* Ni(CH3NC(CH3)NCH2)(Me-amd) adsorbed on Al/Ni-terminated NiAl(110), Me-amd: N,N'-dimethylacetamidinate: rev-vdW-DF2 intramolecular Ni–C bond length of the adsorbed species 2.02 angstrom, longest carbon-carbon bond length in the adsorbate 1.51 angstrom, intramolecular Ni–N bond length of the adsorbed species 1.94 angstrom